compound, case, theory, remark, site-averaged initial-state O 1s CLBE shift relative to the same sites without the defect [eV]
amorphous InGaZnO4 of low density (5.53 g/cm³), "10 O atoms (those within 4 Å of the defect) at an O vacancy (charge 0; the missing O was bonded to 1 In and 2 Ga; nearest metals Ga at 1.5 Å, In at 1.7 Å, Ga at 2.5 Å, Zn at 3.3 Å and In at 3.4 Å)", r2SCAN meta-GGA, not checked against measurements; a learned potential made the glass, -0.20